Simulation summary

HSE06 on r2SCAN geometries predicts that an interstitial Al atom in a-SiOₓ (x = 1.75) (charge 0, mean over cells) (remark: not checked against measurements; the glass is a bond-switching model) has a barrier to diffuse 10 Å from its lowest-energy site of 2.29 eV.

r2SCAN+rVV10 on r2SCAN geometries predicts that an extra Sc atom in amorphous SiO2 (charge +1, mean over cells) (remark: the same calculation in r2SCAN missed its lab check; a learned potential made the glass; an electronic state is unsure; a lower path may be missing) has a barrier to diffuse 10 Å from its lowest-energy site of 3.00 eV.

DD-PBE0 on r2SCAN geometries gives an added In atom in a-SiBCN (8% H) (charge +1, mean over cells) (remark: not checked against measurements; the glass is a bond-switching model; the guest binds to a flaw of the glass in some cells) a barrier to diffuse 10 Å from its lowest-energy site of 1.78 eV.

HSE06 on r2SCAN geometries gives one excess Ir atom in hydrogenated a-SiN at 20 at.% H (charge 0, mean over cells) (remark: not checked against measurements; the glass is a bond-switching model; may be too low, as a lower state was found) a barrier to diffuse 10 Å from its lowest-energy site of 3.56 eV.

r2SCAN+rVV10 on r2SCAN geometries predicts that interstitially incorporated Al in amorphous Al3O3N (charge +3, mean over cells) (remark: not checked against measurements; a learned potential made the glass; a lower path may be missing) has a barrier to diffuse 10 Å from its lowest-energy site of 3.04 eV.

DD-PBE0 on r2SCAN geometries predicts that interstitially incorporated Ni in amorphous SiO2 (charge +1, mean over cells) (remark: the same calculation in r2SCAN missed its lab check; a learned potential made the glass) has a barrier to diffuse 10 Å from its lowest-energy site of 0.75 eV.

DD-PBE0 on r2SCAN geometries gives interstitially incorporated Cu in amorphous InGaZnO4 (charge +1, mean over cells) (remark: not checked against measurements; a learned potential made the glass; a lower path may be missing) a barrier to diffuse 10 Å from its lowest-energy site of 1.78 eV.

PBEsol on r2SCAN geometries gives an extra La atom in amorphous sp²-bonded BN (charge +1, mean over cells) (remark: not checked against measurements; the glass is a bond-switching model; a lower path may be missing) a barrier to diffuse 10 Å from its lowest-energy site of 3.44 eV.

DD-PBE0 on r2SCAN geometries gives interstitially incorporated Al in amorphous LaAlO3 (charge +1, mean over cells) (remark: not checked against measurements; a learned potential made the glass; a saddle is unconfirmed) a barrier to diffuse 10 Å from its lowest-energy site of 3.36 eV.

PBEsol on r2SCAN geometries predicts that Si-rich a-SiN:H (13% H) containing one added Mo atom (charge 0, mean over cells) (remark: not checked against measurements; the glass is a bond-switching model; a lower path may be missing) has a barrier to diffuse 10 Å from its lowest-energy site of 4.10 eV.

DD-PBE0 on r2SCAN geometries predicts that interstitially incorporated Cu in amorphous Ge2As3Se5 (charge 0, mean over cells) (remark: not checked against measurements; a learned potential made the glass; charge or spin leaves the guest in some cells; the guest binds to a flaw of the glass in some cells) has a barrier to diffuse 10 Å from its lowest-energy site of 0.82 eV.

HSE06 on r2SCAN geometries predicts that Zn_i in a-SiCN:H ([H] = 21 at.%) (charge 0, mean over cells) (remark: not checked against measurements; the glass is a bond-switching model; the guest binds to a flaw of the glass in some cells; may be too low, as a lower state was found; an electronic state is unsure; a lower path may be missing) has a barrier to diffuse 10 Å from its lowest-energy site of 3.25 eV.

r²SCAN gives an extra Al atom in amorphous sp²-bonded BN (charge +1, mean over cells) (remark: not checked against measurements; the glass is a bond-switching model; an electronic state is unsure; may be too low, as a lower state was found; a lower path may be missing) a barrier to diffuse 10 Å from its lowest-energy site of 5.09 eV.

PBEsol on r2SCAN geometries gives interstitially incorporated Mg in amorphous TiO2 (charge +2, mean over cells) (remark: not checked against measurements; a learned potential made the glass) a barrier to diffuse 10 Å from its lowest-energy site of 2.16 eV.

r²SCAN predicts that interstitially incorporated Al in amorphous Al2SiO5 (charge +3, mean over cells) (remark: not checked against measurements; a learned potential made the glass; a lower path may be missing) has a barrier to diffuse 10 Å from its lowest-energy site of 3.02 eV.

DD-PBE0 on r2SCAN geometries gives the Li interstitial defect in hydrogenated a-C with 36 at.% H (charge +1, mean over cells) (remark: not checked against measurements; the glass is a bond-switching model) a barrier to diffuse 10 Å from its lowest-energy site of 1.13 eV.